EuNiIn$_4$ (Cmcm, #63) / DFT-r2SCAN / C$_{11}$: 112 GPa / C$_{12}$: 31.3 GPa / C$_{13}$: 51.8 GPa / C$_{22}$: 107 GPa / C$_{23}$: 42.3 GPa / C$_{33}$: 88.1 GPa